According to r2SCAN, orthorhombic Y₂Pt₈P (space group Amm2, No. 38) has an elastic constant C44 of 41.4 GPa, an elastic constant C55 of 68.1 GPa and an elastic constant C66 of 77.9 GPa.